DFT results

Compound & Method & Remark & ε(0) \\
\hline
Zr25.8Al13.9O36.2N24.1 glass & DFT (r2SCAN) & a learned potential made the glass & 23.335 \\
amorphous Ta36Ge28Zr22Hf14 oxide & DFT (r2SCAN) & a learned potential made the glass & 14.455 \\
non-crystalline Si$_{0.75}$Ba$_{0.25}$O$_{0.65}$N$_{0.73}$ & DFT (r2SCAN) & a learned potential made the glass & 9.822 \\
Hf31La6.8O42.3N19.9 glass & DFT (r2SCAN) & a learned potential made the glass & 23.709 \\